Calculated properties

formula  space group  theory  D(EF) [per eV per atom]
intermetallic V2PdPt9  P4/mmm, No. 123  DFT (r2SCAN)  0.94
As2 Hf1 Si2 Ta1  P4mm, No. 99  DFT (r2SCAN)  0.23
Ti3AlN (titanium aluminum nitride)  Pm-3m, No. 221  DFT (r2SCAN)  0.78
intermetallic Sr3Au4Ga2  C2/m, No. 12  DFT (r2SCAN)  0.53